Computed values

| formula | symmetry | system | method | result |
|---|---|---|---|---|
| sodium indium tin germanide NaInSn3Ge2 | No. 5 | temperature: 300 | Boltzmann equation in PET-MAD, on a structure that the potential relaxed and DFT didn't | isotropic average of the lattice thermal conductivity κ_l at 300 K from MLP-based BTE calculations 1.73 W/mK; largest principal value of the lattice thermal conductivity tensor at 300 K (machine learning interatomic potential, phonon BTE) 2.04 W/mK; smallest principal value of the MLIP-based BTE lattice thermal conductivity tensor at 300 K 1.45 W/mK; ratio of maximum to minimum directional lattice thermal conductivity at 300 K from the Boltzmann transport equation with a machine learning interatomic potential 1.41; mean phonon thermal conductivity κ_ph at 300 K for isotopically pure material (Boltzmann transport, machine-learned force field) 1.74 W/mK; average phonon broadening relative to mode frequency at 300 K from the BTE with a machine-learning force field 3.71 % |
| Li3Lu3Te2O12 | No. 230 | - | r2SCAN | K_0 141 GPa |